DFT results

r2SCAN predicts that CoAuP (P4/nmm) has a mean density of states in a window of roughly ±0.2 eV centred on EF of 0.665 states/eV per atom.
HSE06 gives Pt3Si2 (P-3m1, no. 164) (on the lattice of Ir3Si2) a mean density of states in a window of roughly ±0.2 eV centred on EF of 0.467 states/eV per atom.
r2SCAN-L predicts that Sc2Zr2FeRuCo2 (I4mm) (+2.4% biaxial strain in the (001) plane) has a mean density of states in a window of roughly ±0.2 eV centred on EF of 0.424 states/eV per atom, an E(ε) − E(0) of 17.02 meV per atom and a ⟨σ∥⟩ (tension positive) of 7.320 GPa.
PBEsol predicts that TaNi2 (Cmmm) has a mean density of states in a window of roughly ±0.2 eV centred on EF of 1.187 states/eV per atom.
AM05 predicts that SrAg2Au (R3m) has a mean density of states in a window of roughly ±0.2 eV centred on EF of 0.339 states/eV per atom and a mean magnitude of the group velocity on the Fermi surface of 7.904 10⁵ m/s.
OFR2 predicts that Li2Hg2PSb (R3m) has a mean density of states in a window of roughly ±0.2 eV centred on EF of 0.081 states/eV per atom.
TM gives ZrAuSn2 (P4/mmm, no. 123) a mean density of states in a window of roughly ±0.2 eV centred on EF of 0.488 states/eV per atom and a mean magnitude of the group velocity on the Fermi surface of 5.541 10⁵ m/s.
AM05 predicts that SrFeGe (P4/nmm, no. 129) (remark: not the ground state) has a mean density of states in a window of roughly ±0.2 eV centred on EF of 0.917 states/eV per atom, a spin polarization ratio near the Fermi energy of -57.67 % and a max. atomic spin moment ms of 1.452 Bohr magnetons.
PBEsol predicts that InGaTe (P3m1, no. 156) (+1% uniaxial strain along [0001]) has a mean density of states in a window of roughly ±0.2 eV centred on EF of 0.333 states/eV per atom, a mean magnitude of the group velocity on the Fermi surface of 8.941 10⁵ m/s, an E(ε) − E(0) of 0.134 meV per atom and a uniaxial stress (tension positive) of 0.247 GPa.
HSE06 predicts that hcp Ti (+3.6% shear strain between [0001] and [11-20]) has a mean density of states in a window of roughly ±0.2 eV centred on EF of 0.581 states/eV per atom, a mean magnitude of the group velocity on the Fermi surface of 4.153 10⁵ m/s, an E(ε) − E(0) of 5.045 meV per atom and a shear stress of 2.499 GPa.
LDA predicts that Cu4Ni (C2/m, no. 12) has a mean density of states in a window of roughly ±0.2 eV centred on EF of 0.405 states/eV per atom.
SCAN gives VH (Cccm, no. 66) (on the lattice of TaH) a mean density of states in a window of roughly ±0.2 eV centred on EF of 0.397 states/eV per atom and a mean magnitude of the group velocity on the Fermi surface of 3.539 10⁵ m/s.
HSE06 predicts that HfCuGe (P-6m2) has a mean density of states in a window of roughly ±0.2 eV centred on EF of 0.336 states/eV per atom.
PBEsol gives NbW3MoC5 (P3m1, no. 156) a mean density of states in a window of roughly ±0.2 eV centred on EF of 0.274 states/eV per atom, a GH of 237.8 GPa, a Young's modulus E in the Hill approximation of 588.4 GPa, an elastic stiffness coefficient c11 of 638.3 GPa, an elastic stiffness coefficient c12 of 245.9 GPa and an elastic stiffness coefficient c13 of 175.8 GPa.
r2SCAN+SOC predicts that Sc2N (R-3m, no. 166) has a mean density of states in a window of roughly ±0.2 eV centred on EF of 0.668 states/eV per atom and a mean magnitude of the group velocity on the Fermi surface of 2.992 10⁵ m/s.
LDA (VWN) predicts that TiS2 (R3m, no. 160) has a mean density of states in a window of roughly ±0.2 eV centred on EF of 0.682 states/eV per atom and a mean magnitude of the group velocity on the Fermi surface of 1.518 10⁵ m/s.
HISS gives Nb3Co2Cu (P-3m1) (+2% uniaxial strain along [11-20], other dimensions held) a mean density of states in a window of roughly ±0.2 eV centred on EF of 0.495 states/eV per atom, an E(ε) − E(0) of 5.934 meV per atom and a uniaxial stress (tension positive) of 6.637 GPa.
PBEsol gives Nb3Mo3CuAl (Pmm2, no. 25) a mean density of states in a window of roughly ±0.2 eV centred on EF of 1.113 states/eV per atom.
SCAN predicts that PdAuNiSn (P3m1, no. 156) (on the lattice of InAuNiSn) has a mean density of states in a window of roughly ±0.2 eV centred on EF of 0.484 states/eV per atom and a mean magnitude of the group velocity on the Fermi surface of 4.847 10⁵ m/s.
MS2 predicts that NiAl (P63/mmc, no. 194) has a mean density of states in a window of roughly ±0.2 eV centred on EF of 0.347 states/eV per atom and a mean magnitude of the group velocity on the Fermi surface of 7.637 10⁵ m/s.
rVV10 predicts that ordered GeS1.5Te0.5 (Pm, no. 6) (on the lattice of Hf2S3Te) has a mean density of states in a window of roughly ±0.2 eV centred on EF of 0.339 states/eV per atom.
HSEsol+SOC gives Ti2Mo (Cmcm, no. 63) a mean density of states in a window of roughly ±0.2 eV centred on EF of 0.769 states/eV per atom.
LAK predicts that Mo2Ru4AgAl (R-3m, no. 166) (-1.2% uniaxial strain along [0001]) has a mean density of states in a window of roughly ±0.2 eV centred on EF of 0.281 states/eV per atom.
HSE06 predicts that Cu2In3 (P-3m1, no. 164) (on the lattice of Ni2In3) has a mean density of states in a window of roughly ±0.2 eV centred on EF of 0.299 states/eV per atom.